First-principles data

[r2SCAN meta-GGA] Bi2O2Se (I4/mmm), +1.2% shear strain between [100] and [001]: strain-induced change in total energy = 0.076 meV per atom, shear stress τ = 0.109 GPa
[r2SCAN meta-GGA] wurtzite GaP (P63mc), +1% biaxial strain in the (11-20) plane: strain-induced change in total energy = 2.463 meV per atom, average in-plane stress (σ_xx + σ_yy)/2 (tensile > 0) = 1.926 GPa
[r²SCAN+D3(BJ)] Ga3InP4 (No. 156), biaxially strained by -3.6% in the (10-10) plane: strain-induced change in total energy = 32.98 meV per atom, average in-plane stress (σ_xx + σ_yy)/2 (tensile > 0) = -7.143 GPa
[r2SCAN meta-GGA] Pt2P3N (No. 4), [010] axis strained by -4.5%, remaining dimensions unchanged: strain-induced change in total energy = 40.41 meV per atom, stress along the uniaxial loading direction (positive for tension) = -21.58 GPa
[rev-vdW-DF2] PtSn2Se6 (No. 162), biaxially strained by +0.75% in the (0001) plane: strain-induced change in total energy = 1.046 meV per atom, average in-plane stress (σ_xx + σ_yy)/2 (tensile > 0) = 0.853 GPa
[DFT (PBEsol)] chalcopyrite MgSiP2, -2.25% strain applied along the [001] axis: strain-induced change in total energy = 0.945 meV per atom, stress along the uniaxial loading direction (positive for tension) = -0.619 GPa
[EAM (force field)] Co2Ni3Ag (P4/mmm), -1.5% biaxial strain in the (001) plane: strain-induced change in total energy = 2.243 meV per atom, average in-plane stress (σ_xx + σ_yy)/2 (tensile > 0) = -2.039 GPa
[MS0] Ga2BP3 (No. 36), -0.75% strain applied along the [010] axis: strain-induced change in total energy = 0.607 meV per atom, stress along the uniaxial loading direction (positive for tension) = -1.677 GPa
[MACE-MPA-0 (machine-learned potential)] Ge6SiC (R3m), -0.5% uniaxial strain along [0001]: strain-induced change in total energy = 0.173 meV per atom, stress along the uniaxial loading direction (positive for tension) = -0.549 GPa
[OFR2] tetragonal PdO (No. 131), +1% strain applied along the [001] axis: strain-induced change in total energy = 0.787 meV per atom, stress along the uniaxial loading direction (positive for tension) = 1.799 GPa
[DFT (PBEsol)] 27R-SiC, biaxially strained by -0.8% in the (0001) plane: strain-induced change in total energy = 2.512 meV per atom, average in-plane stress (σ_xx + σ_yy)/2 (tensile > 0) = -4.942 GPa
[r2SCAN meta-GGA] Ga2In3As5 (No. 160), biaxially strained by +3% in the (0001) plane: strain-induced change in total energy = 17.96 meV per atom, average in-plane stress (σ_xx + σ_yy)/2 (tensile > 0) = 3.494 GPa
[DFT (PBEsol)] Mg4ZnO5 (I4/m), +0.5% biaxial strain in the (100) plane: strain-induced change in total energy = 0.391 meV per atom, average in-plane stress (σ_xx + σ_yy)/2 (tensile > 0) = 1.593 GPa
[MACE-MPA-0 (machine-learned potential)] L12 Co3Ti (No. 221), -3.6% biaxial (111) strain at constant perpendicular cell length: strain-induced change in total energy = 46.62 meV per atom, average in-plane stress (σ_xx + σ_yy)/2 (tensile > 0) = -19.78 GPa
[PET-MAD-S 1.6+D3(BJ) (machine-learned potential)] AlBN2 (Pmn21), -1.5% biaxial strain in the (001) plane, other dimensions held: strain-induced change in total energy = 8.388 meV per atom, average in-plane stress (σ_xx + σ_yy)/2 (tensile > 0) = -11.70 GPa
[r2SCAN meta-GGA] AlBPSb (No. 156), biaxially strained by -1% in the (0001) plane: strain-induced change in total energy = 2.919 meV per atom, average in-plane stress (σ_xx + σ_yy)/2 (tensile > 0) = -2.400 GPa
[WC] B2AsSb (No. 160), biaxially strained by +1.6% in the (0001) plane: strain-induced change in total energy = 7.429 meV per atom, average in-plane stress (σ_xx + σ_yy)/2 (tensile > 0) = 4.435 GPa
[DFT (PBEsol)] PbSn2Ca3Te6 (No. 12), +1% biaxial (001) strain at constant perpendicular cell length: strain-induced change in total energy = 2.101 meV per atom, average in-plane stress (σ_xx + σ_yy)/2 (tensile > 0) = 1.036 GPa
[r²SCAN+D3(BJ)] InGa3Te2Se2 (R3m), +1% biaxial strain in the (0001) plane: strain-induced change in total energy = 1.656 meV per atom, average in-plane stress (σ_xx + σ_yy)/2 (tensile > 0) = 0.910 GPa
[HSE06 hybrid DFT] Al3VZr2 (No. 166), -1.2% strain applied along the [0001] axis (remark: doubtful): strain-induced change in total energy = 1.721 meV per atom, stress along the uniaxial loading direction (positive for tension) = -2.693 GPa
[r2SCAN meta-GGA] BaSiF6 (Fm-3m), +4.5% biaxial strain in the (001) plane (remark: doubtful: two programs disagree under PBEsol): strain-induced change in total energy = 25.51 meV per atom
[r2SCAN meta-GGA] Ag4SrBaGe2Si2 (No. 38), biaxially strained by +4.5% in the (001) plane (remark: doubtful): strain-induced change in total energy = 26.92 meV per atom
[MACE-MPA-0 (machine-learned potential)] cubic Cu3N, +3% strain applied along the [111] axis: strain-induced change in total energy = 2.447 meV per atom, stress along the uniaxial loading direction (positive for tension) = 1.962 GPa
[r²SCAN+rVV10] Pb5SrTe6 (No. 12), +4.5% biaxial (010) strain at constant perpendicular cell length: strain-induced change in total energy = 39.68 meV per atom, average in-plane stress (σ_xx + σ_yy)/2 (tensile > 0) = 3.643 GPa
[BEEF-vdW] PdPtTa2 (No. 65), biaxially strained by +1.5% in the (001) plane (remark: doubtful): strain-induced change in total energy = 10.00 meV per atom
[r2SCAN meta-GGA] CaCuTeF (P4/nmm), +0.75% biaxial strain in the (001) plane: strain-induced change in total energy = 0.649 meV per atom, average in-plane stress (σ_xx + σ_yy)/2 (tensile > 0) = 0.725 GPa
[DFT (PBEsol)] alpha-PbO2-type GeO2 (No. 60), +1.5% biaxial (001) strain at constant perpendicular cell length: strain-induced change in total energy = 6.724 meV per atom, average in-plane stress (σ_xx + σ_yy)/2 (tensile > 0) = 7.472 GPa
[MACE-MPA-0 (machine-learned potential)] AuAg2 (No. 139), biaxially strained by +2% in the (001) plane: strain-induced change in total energy = 2.801 meV per atom, average in-plane stress (σ_xx + σ_yy)/2 (tensile > 0) = 1.133 GPa
[LAK] Sc2Se3 (No. 71), [010] axis strained by +1%, remaining dimensions unchanged: strain-induced change in total energy = 0.838 meV per atom, stress along the uniaxial loading direction (positive for tension) = 1.275 GPa
[r2SCAN meta-GGA] Zn2STe (No. 160), +1.8% shear, axes [0001] and [1-100]: strain-induced change in total energy = 0.606 meV per atom, shear stress τ = 0.452 GPa
[PET-MAD-S 1.6 (machine-learned potential)] zinc-blende CdSe (No. 216), biaxially strained by -1% in the (110) plane: strain-induced change in total energy = 1.387 meV per atom, average in-plane stress (σ_xx + σ_yy)/2 (tensile > 0) = -0.754 GPa
[MACE-MPA-0 (machine-learned potential)] alpha-FeBiO3, biaxially strained by -3% in the (0001) plane: strain-induced change in total energy = 21.45 meV per atom, average in-plane stress (σ_xx + σ_yy)/2 (tensile > 0) = -8.753 GPa